{"formula": "non-crystalline SiBCN with 8 atom % H (represented by Si28B24N54C8H10)", "case": "reaction B-N + H2O → B-OH + H-N of one molecule with one B-N bond, at a 1.49 Å bond chosen as representative, where the B under attack is bound to 2 N and 1 C and the departing N to 1 B and 2 Si, that N having back bonds at 104° and 129° to the bond", "xc": "r2SCAN on r2SCAN+rVV10 geometries", "remark": "barely checked against measurements; the glass is a bond-switching model; this glass's gap and easiest reactions may be those of defects; probably about 0.2 eV too low, to judge by coupled cluster on molecules", "saddle-point energy (isolated molecule + pristine glass taken as zero) [eV]": 1.19, "activation energy relative to the molecule's lowest-energy state next to the bond [eV]": 1.72}
{"formula": "vitreous MgSiO3", "case": "reaction Si-O + H2O → Si-OH + H-O of one molecule with one Si-O bond, 3-bond average, typical sites", "xc": "r2SCAN+rVV10", "remark": "barely checked against measurements; a learned potential made the glass; probably about 0.2 eV too low, to judge by coupled cluster on molecules; the search is unsure in glasses with a metal; at some sites the attacked bond doesn't fully break", "saddle-point energy (isolated molecule + pristine glass taken as zero) [eV]": 1.26}